Simulation summary

Compound	Space group	System	Method	Remark	Result
copper interstitial near the heterointerface of an amorphous HfO₂ film on amorphous In₃GaZn₂O₈	-	at a depth of 0.5 Å in amorphous In₃GaZn₂O₈ from interface 2, first shell of 4 O + 1 Zn for defect charge +3 and 2 O + 1 Zn for +1	HSE06 hybrid DFT	one site in one model	total spin magnetisation in charge state +3 0.00 μ_B; nearest-neighbor distance of the Cu atom, to O, charge state +3 1.754 Å; atomic charge of Cu in the intrinsic atomic orbital basis, charge state +3 1.38 e
SiO₂ (amorphous, ordinary density, from bond switching)	-	reaction Si-O + HBr → Si-Br + H-O of one molecule with one Si-O bond, TS for attack on Si with 4 O ligands, at one bond of length 1.64 Å selected for a low transition state, leaving O attached to 2 Si at 113° relative to the bond	r²SCAN+rVV10	the glass is a bond-switching model; the highest of 2 saddles	leaving-group distance d(Si–O_lg) at the attacked Si 2.21 Å; internuclear distance r between the attacked silicon and the bromine of the attacking molecule 2.33 Å; d(Br_molecule–H_transferred) 2.34 Å; distance of the transferred hydrogen atom from the leaving oxygen atom 0.97 Å
CCHC on the (100) surface of iridium	-	-	rev-vdW-DF2	-	minimum adsorbate–surface C–Ir distance 1.92 Å; longest C-C bond length in the adsorbate 1.43 Å; d(C–H) in the adsorbate 1.09 Å
wurtzite AlN:Mg,Zr (25 cation% Mg, 25 cation% Zr, substituted only in every second basal plane)	-	Al₂₄Mg₁₂Zr₁₂N₄₈ cell relaxed to zero stress, spatially uniform P reversal passing through the layered hexagonal configuration	DFT (PBEsol)	not checked against measurements	ferroelectric switching barrier 42.6 meV per formula unit; end-point energy difference of the switching path (final minus initial) at fixed dopant arrangement 0.0 meV per formula unit; switched charge density along c divided by two (Ps) 109.6 μC/cm²
a-In–Ga–Zn–O with cation ratio In:Ga:Zn = 1:4:1	-	Ga atom (bonded to 4 O; 3.69 Å from the defect) at interstitial H (charge -1; as a hydroxyl; nearest metals Ga at 2.3 Å, Zn at 2.6 Å, Ga at 2.6 Å, In at 2.8 Å and Zn at 2.9 Å)	r2SCAN meta-GGA	such values missed their lab check; a learned potential made the glass; metals trap two of the electrons, and in HSE06 such forms are almost never as stable as charge +1; includes a lasting rearrangement of the glass	⁷¹Ga quadrupole coupling C_Q (eQV_zz/h) 16.5 MHz; η (EFG) 0.69
hydroxylated monoclinic HfO₂(001) surface bearing 7.6 bridging OH per nm²	-	reaction O-Zr(NMe2)3* + H2O → O-Zr(NMe2)2(OH)* + HNMe2 (co-reactant's ligand exchange; following O-H* + Zr(NMe2)4 → O-Zr(NMe2)3* + HNMe2; the grafted Zr is bonded to two O and one OH of the surface), calculated in a cell of 1.06 square nanometers	HSE06-D3(BJ)//r²SCAN+rVV10	-	slab LUMO energy relative to vacuum after the reaction step (any gaseous product removed) -1.17 eV
bare monoclinic ZrO₂(-111)	-	reaction SiCl3* → SiCl2* + Cl* (further dissociation; following Si2Cl6 → SiCl3* + SiCl3*; the grafted Si is bonded to one O of the surface; SiCl3 = trichlorosilyl), cell cross-section 1.33 nm² parallel to the surface	rev-vdW-DF2//r²SCAN+rVV10	not checked against measurements; the saddle covers only part of the step	activation barrier 0.76 eV; reverse activation energy 0.83 eV
4H-SiC	-	Cl at the C position adjacent to N at the C position, 4H polytype, charge -1, spin 1/2, on the hexagonal site of C and the hexagonal site of C, about C1 symmetry, nucleus: Si with 3 C at 1.83 to 1.84 Å and 1 Cl at 2.43 Å, with the most spin	PBEsol on HSE06 geometries	the isotropic part lacks core polarization	isotropic hyperfine interaction with the ²⁹Si nucleus -86.6 MHz; anisotropic HF interaction constant b for ²⁹Si (defined by A∥ = a + 2b) -33.8 MHz
gaseous Cr(CO)4(NCMe)	-	name: (acetonitrile)tetracarbonylchromium	PBE0-D3(BJ)//ωB97X-D3(BJ)	not checked against measurements; the ion may have a lower form	adiabatic electron affinity including structural rearrangement of the anion 1.42 eV
MgZnO₂, Pmc2₁ phase, with 6.25% of Zn replaced by Ta (1.3 × 10^21 cm^-3)	-	ordered (non-random) alloy, ordered array of neutral dopants, undoped-host r2SCAN cell, site point group Cs, SOC off	HSE06 on r²SCAN geometries	not checked against measurements; another form is close in energy, and other methods may prefer it; its carriers are neither clearly free nor bound	calculated center of gravity of the in-gap impurity band relative to the valence-band maximum 3.09 eV; calculated minimum energy E_min of the impurity-derived gap states (vs. VBM) 2.78 eV; calculated upper edge of the dopant-induced band in the gap with respect to the valence-band maximum 3.15 eV; in-gap impurity band filling 100 %; degree of localisation on Ta of the impurity band in the gap 4 %; percentage of the dopant-induced band in the gap residing on the atoms next to tantalum 2 %
As at the Σ5 (210)[001] symmetric tilt grain boundary in bcc Mo	-	one solute atom per 0.89 nm²	RPBE	only its sign in r2SCAN was checked against measurements	change in Griffith work of interfacial separation per solute atom (Rice-Wang, negative if embrittling), solute at the energetically preferred site on either fracture surface -1.77 eV
PtAl2	Fm-3m	Rh migration by the vacancy mechanism, on Al's site, paired with a vacancy of Al	PBEsol on r²SCAN geometries	not checked against measurements; activation energies built on it missed their lab check	activation energy for migration in three dimensions 2.10 eV; highest transition-state energy among the impurity hops, referenced to the ground-state impurity–vacancy complex 2.16 eV